tetragonal CrPt5 [P4/mmm, No. 123], biaxially strained by -0.5% in the (001) plane
functional: WC
density of states within about 0.2 eV of the Fermi energy: 1.200 states/eV per atom
spin polarization around the Fermi energy: 3.90 %
maximum site-projected spin moment: 0.381 μB

orthorhombic Ag2MgGeS2Se2 [Fmm2, No. 42]
functional: SevenNet-0 (machine-learned potential)
modulus of rigidity (Hill average): 11.40 GPa
Hill-averaged Young's modulus: 31.59 GPa
Poisson's ratio from the Hill-averaged bulk and shear moduli: 0.386
aggregate compressional wave velocity V_P: 3.708 km/s
speed of sound (shear waves, polycrystal): 1.597 km/s
elastic-constant Debye temperature T_D: 184.1 K

orthorhombic Nb4Mo3Ru [Pmmm, No. 47], biaxially strained by +1% in the (001) plane
functional: r²SCAN
density of states within about 0.2 eV of the Fermi energy: 0.570 states/eV per atom
E_strained − E_unstrained: 3.261 meV atom⁻¹
average in-plane stress (tensile positive): 3.446 GPa

cubic Hf2Co6B [Fm-3m, No. 225], +1.5% biaxial (001) strain at constant perpendicular cell length
functional: PBEsol
average nearest-neighbor distance: 2.109 Å
smallest first-neighbour distance of boron: 1.948 Å
maximum distance from B to its first-shell neighbors: 1.961 Å

rhombohedral PbSi8C [R3m, No. 160]
functional: GFN1-xTB (tight binding)
density of states within about 0.2 eV of the Fermi energy: 0.273 states/eV per atom

monoclinic La3AsS3 [P2_1/m, No. 11]
functional: HSE06
cell parameter a: 8.146 Å
cell parameter along the b axis: 4.336 Å
lattice parameter c: 11.68 Å
ρ: 4.814 g/cm^3
average nearest-neighbor distance: 2.848 Å
conventional unit cell angle β: 100.5 °

Hf5Sb4 [I4/m]
functional: MACE-MPA-0 (machine-learned potential)
E_f: -0.47 eV atom⁻¹

tetragonal Sr2IrPtSi2 [P-4m2, No. 115], shear strain of +3.6% between the [100] and [001] directions
functional: r²SCAN
average nearest-neighbor distance: 2.676 Å
smallest first-neighbour distance of strontium: 3.186 Å
maximum distance from Sr to its first-shell neighbors: 3.456 Å